reconstructed fluorinated h-La2O3(0001) with F, after substitution of 0.8 O nm⁻² by 2 F apiece, surface area of 1.20 nm² per cell; HSE06//r2SCAN+rVV10; E_vac(modified) − E_vac(unmodified), each relative to the potential deep in the slab: 0.00 eV